{"compound": "W₂MoSi", "space_group": "No. 40", "method": "SG4", "remark": "doubtful", "DOS within ~0.2 eV of EF [states/eV per atom]": 0.445}
{"compound": "hexagonal BN", "method": "DFT (LDA)", "lowest Γ-point phonon frequency excluding acoustic modes (imaginary reported as negative) [cm^-1]": 52.83}
{"compound": "Hf₂RuZn", "space_group": "No. 123", "method": "DFT (LDA)", "DOS within ~0.4 eV of EF [states/eV per atom]": 0.481}
{"compound": "Hg₄ZnSSe₄", "space_group": "No. 160", "method": "MACE-MPA-0 (machine-learned potential)", "elastic stiffness c44 [GPa]": 12.08, "Voigt-Reuss-Hill Poisson ratio ν_VRH": 0.354, "longitudinal sound speed in the polycrystalline material [km s⁻¹]": 2.975, "speed of sound (shear waves, polycrystal) [km s⁻¹]": 1.415, "Debye temperature derived from elastic moduli [K]": 154.8}